Simulation summary

Crystal & System & Functional & Remark & Result \\
\hline
gas-phase dissociative electron attachment e⁻ + CH2SiMe3 → CH3Si(CH)(CH3)2 + H⁻ & parent molecule: trimethylsilylmethyl radical & ωB97M-V//ωB97X-D3(BJ) & not checked against measurements & thermochemical reaction threshold ΔE(0 K) 3.59 eV \\
SiBr3Cl adsorbed on Si-terminated C49-TiSi2(021) (axes a < c < b) & - & rev-vdW-DF2 & this method missed its lab check & ΔE_ads (negative for stable adsorption) -0.44 eV; formation energy (gas-phase reference states: HCl, SiH4, HBr, H2) -3.46 eV \\
Ti 5-atom cluster supported on TiN(111) with a complete O layer occupying the next layer of N sites & - & r²SCAN+rVV10 & an idealized termination; this method missed its lab check; reactions weren't searched for, so a lower one may exist & energy of a surface-bond-breaking form relative to the ground-state intact form -1.26 eV \\
reaction Ru(cymene)(chd)* → Ru(cymene)* + chd* on Ru(0001) & chd: 1,3-cyclohexadiene, cymene: p-cymene & RPBE//rev-vdW-DF2 & the path may rise further; only an estimate, as no saddle converged; the reactant is unbound in this method, so this means little & forward activation barrier from the adsorbed reactant 0.75 eV \\
non-crystalline In-Zn oxide of metal composition In:Zn = 2:1 & In atom (bonded to 4 O; to 5 O without the defect; 2.55 Å from the defect) at an O vacancy holding one H (charge +1; as H on metal; the missing O was bonded to 2 In and 2 Zn; nearest metals In at 2.1 Å, Zn at 2.2 Å, Zn at 2.6 Å, In at 2.6 Å and Zn at 3.3 Å) & HSE06 on r²SCAN geometries & such values missed their lab check, which had only other elements; a learned potential made the glass & ¹¹⁵In C_Q 354 MHz \\
In-Ga-Zn oxide (amorphous, 3:1:2 metal atomic ratio) & O atom (bonded to 3 In and 1 Zn at 2.11 to 2.23 Å), defect-free, quenched sample 3 & LAK on r²SCAN geometries & such values missed their lab check; a learned potential made the glass & ¹⁷O C_Q 2.33 MHz \\
monoclinic HfO2 & Mo interstitial defect, charge -1, spin 1/2, about C1 symmetry, nucleus: Hf with 7 O at 2.12 to 2.27 Å and 1 Mo at 2.53 Å, 2.53 Å from the atom with the most spin & hybrid DFT (HSE06) & hardly checked against measurements for such a metal; the isotropic part lacks core polarization & hafnium-177 hyperfine interaction tensor eigenvalue closest to zero 7.12 MHz; ¹⁷⁷Hf A-tensor eigenvalue of intermediate magnitude 8.55 MHz; ¹⁷⁷Hf A-tensor eigenvalue of largest magnitude 9.60 MHz \\
Cu(111) + 4.6 F/nm² (adsorbed on the bare surface) & removal of one surface atom as Cu(g), 0.66 nm² cell & r²SCAN+rVV10 & not checked against measurements; an upper bound & ΔE_rem (minimum over sites found, any ligands supplied by the surface) 4.61 eV \\
vacancy-compensated Al-doped Hf0.5Zr0.5O2 (monoclinic, P21/c) with 6.25% Al on cation sites and 1.56% vacancies on O sites & clamped to the polar phase's (001) plane at 0% biaxial strain, in its own lowest orientation, one quasi-random Hf15Zr15Al2O63 cell & DFT (r2SCAN) & not checked against measurements & energy relative to the polar orthorhombic Pca2_1 film -36.6 meV per formula unit \\
tetragonal (P42/nmc) ZrO2 with Al on 6.25% of the cation sites and Ta on 6.25% of the cation sites & clamped to the polar phase's (001) plane at 0% biaxial strain, in its own lowest orientation, one quasi-random Zr28Al2Ta2O64 cell & DFT-PBEsol & the same calculation in r2SCAN+rVV10 missed its lab check; the tetragonal cell is distorted, and is tetragonal only on average & direction-averaged clamped-strain static permittivity 42.3; zero-frequency out-of-plane permittivity, strain-clamped, with in-plane fourfold axis 51.6; ε_min^S (static, smallest principal value) 19.8; intermediate principal value of the clamped static dielectric tensor 46.6; largest principal static dielectric constant at fixed strain 60.4 \\
gaseous MoCp(OH)2⁻ & triplet, anion of: (cyclopentadienyl)dihydroxomolybdenum & PBE0-D3(BJ)//ωB97X-D3(BJ) & - & singlet–triplet splitting ΔEST (singlet minus triplet, no ZPE) 0.20 eV \\
tetragonal (P42/nmc) Hf0.5Zr0.5O2 with Ti on 6.25% of the cation sites & clamped to the polar phase's (001) plane at -1% biaxial strain, in its own lowest orientation, one quasi-random Hf15Zr15Ti2O64 cell & r²SCAN+rVV10 & this method missed its lab check & energy relative to the polar orthorhombic Pca2_1 film 44.1 meV per formula unit \\
the reaction Ni(CH2CHCH2)(CH2CHCH)* → Ni(CH2CHCH2)* + CH2CHCH* on Al/Ni-terminated NiAl(110) & - & r²SCAN+rVV10//rev-vdW-DF2 & the same calculation in rev-vdW-DF2 missed its lab check; the saddle has no imaginary mode on a rigid slab & forward activation barrier from the adsorbed reactant 0.66 eV \\
an interstitial O2 molecule in amorphous In-Ga oxide (In:Ga = 1:5) & at a site beside a void where it rests at charge 0 as a triplet O2 molecule, with O bonded to no metal, and O bonded to no metal, Fermi level at the conduction band minimum, against O2 gas & hybrid DFT (HSE06) & a learned potential made the glass; not checked against measurements, and a related check on crystals missed; without dispersion; one site in one model & formation energy at charge 0 1.16 eV; formation energy at charge -1 0.29 eV; formation energy at charge -2 -0.29 eV \\
one Bi atom on free-standing graphene with a divacancy whose 4 rim atoms are each terminated by one H & - & HSE06+rVV10 on r²SCAN+rVV10 geometries & not checked against measurements & cross-layer diffusion barrier starting at the landing site 3.75 eV \\
low-density a-InGaZnO4 (ρ = 5.24 g/cm³) & O atom (bonded to 1 In, 1 Ga and 1 Zn; 2.87 Å from the defect) at an O vacancy (charge 0; the missing O was bonded to 2 In, 1 Ga and 1 Zn; nearest metals Ga at 1.6 Å, Zn at 1.7 Å, In at 2.5 Å, In at 3.2 Å and Ga at 3.8 Å) & DFT (r2SCAN) & not checked against measurements; a learned potential made the glass; with the core hole its sign may differ & initial-state oxygen 1s core-electron binding energy minus its mean value in the film without defects -0.33 eV; initial-state O 1s core-level shift (CLS) from the same atom's binding energy in the pristine structure -0.34 eV \\